Calculations on vanadium (V, which isn't a vacancy) on Si's site next to interstitial F in 4H-SiC (P63mc) (4H polytype, charge -1, spin 1/2, on the hexagonal site of Si, about Cs symmetry, nucleus: Si with 4 C at 1.85 to 1.90 Å, 3.1 Å from the atom with the most spin, mean of 2 alike) with DD-PBE0 on HSE06 geometries (remark: a mean over unlike nuclei or directions; the isotropic part lacks core polarization) yield an A_iso(²⁹Si) of -26.7 MHz and a silicon-29 dipolar hyperfine coupling constant (A∥ − A_iso)/2 of -1.65 MHz.